Computed values

Formula, Space group, System, Method, Remark, Result
Zn2Au2Pb3P4, P-3m1, sheared by +3.6% between the [11-20] and [0001] axes, LDA, -, average DOS within approximately ±0.4 eV of the Fermi level 0.211 states/eV per atom; E(ε) − E(0) 2.476 meV/atom; shearing stress 1.032 GPa
TaNbVO6, P42nm, "AFM, alternating (001) planes", PBEsol, -, average DOS within approximately ±0.4 eV of the Fermi level 0.415 states/eV per atom; highest spin magnetic moment among all atomic sites 1.548 Bohr magnetons; ΔE with respect to the FM-initialized state -31.50 meV per V atom
Ag2CuNTe4, P-42c, -, HSE06, -, average DOS within approximately ±0.4 eV of the Fermi level 0.251 states/eV per atom
Cu2CeLa3O8, Amm2, external pressure of 4 GPa, BEEF-vdW, "doubtful: the average over energy may be far from the value at the Fermi level itself, and can even change the other way", average DOS within approximately ±0.4 eV of the Fermi level 0.774 states/eV per atom
NbTi3Si2, Cmcm, -, r2SCAN, -, average DOS within approximately ±0.4 eV of the Fermi level 0.549 states/eV per atom
Mo3TaSe8, P-6m2, "+1.6% (0001) biaxial strain, out-of-plane dimension fixed", LDA, -, average DOS within approximately ±0.4 eV of the Fermi level 0.199 states/eV per atom
ordered MoTaS2.5Te1.5, P3m1, -, LDA, doubtful, average DOS within approximately ±0.4 eV of the Fermi level 0.450 states/eV per atom
AuBF5, P4/n, -, HSE06+D3(BJ), "doubtful: differences from other cells or methods may come from unequal k-meshes, smearings or other settings", average DOS within approximately ±0.4 eV of the Fermi level 0.093 states/eV per atom
MoMnPt4Al2, P4mm, -, AM05, -, average DOS within approximately ±0.4 eV of the Fermi level 0.828 states/eV per atom; highest spin magnetic moment among all atomic sites 3.544 Bohr magnetons
rutile vanadium(IV) oxide, -, all spins aligned parallel, r2SCAN, -, average DOS within approximately ±0.4 eV of the Fermi level 0.466 states/eV per atom; spin polarization P close to the Fermi level 99.66 %; highest spin magnetic moment among all atomic sites 1.098 Bohr magnetons
Sr4In2N, I41/amd, -, BLYP, -, average DOS within approximately ±0.4 eV of the Fermi level 0.471 states/eV per atom
W8Ta2Nb, C2/m, -, SOGGA11, -, average DOS within approximately ±0.4 eV of the Fermi level 0.433 states/eV per atom
Nb6C5S, P-31m, -, r2SCAN, -, average DOS within approximately ±0.4 eV of the Fermi level 0.452 states/eV per atom
PtSn2Nb2S10, P-3m1, at 4 GPa, SG4, -, average DOS within approximately ±0.4 eV of the Fermi level 0.268 states/eV per atom
Ni8Pt2Co, C2/m, -, vdW-DF-cx, -, average DOS within approximately ±0.4 eV of the Fermi level 1.411 states/eV per atom; spin polarization P close to the Fermi level -55.18 %; highest spin magnetic moment among all atomic sites 1.787 Bohr magnetons
W6Zr7O30, P3, -, HSE06, -, average DOS within approximately ±0.4 eV of the Fermi level 0.149 states/eV per atom
BiSnIn, Pnma, -, OFR2, -, average DOS within approximately ±0.4 eV of the Fermi level 0.542 states/eV per atom
Pt7V6, R-3m, -, OFR2, doubtful, average DOS within approximately ±0.4 eV of the Fermi level 0.948 states/eV per atom; spin polarization P close to the Fermi level 21.23 %; highest spin magnetic moment among all atomic sites 2.101 Bohr magnetons
ordered TaReS1.5Te2.5, P3m1, -, HSE06, -, average DOS within approximately ±0.4 eV of the Fermi level 0.340 states/eV per atom; spin polarization P close to the Fermi level 21.12 %
ordered Ba0.5Sr0.5Si2, P6/mmm, same cell size and shape as BaCaSi4, OFR2, -, average DOS within approximately ±0.4 eV of the Fermi level 0.495 states/eV per atom
Ti5VC6, C2/m, -, LDA, -, average DOS within approximately ±0.4 eV of the Fermi level 0.265 states/eV per atom
InLu3N2, P63/mmc, -, PBEsol, -, average DOS within approximately ±0.4 eV of the Fermi level 0.317 states/eV per atom
PdCoSrO6, P-31m, -, PBEsol, "doubtful: a missing or small moment may come from starting with too little spin, or none", average DOS within approximately ±0.4 eV of the Fermi level 0.689 states/eV per atom; spin polarization P close to the Fermi level -18.89 %
ordered Zr0.5Ti0.5Ir2Cu, P4/mmm, external pressure of 4 GPa, PBEsol, -, average DOS within approximately ±0.4 eV of the Fermi level 0.701 states/eV per atom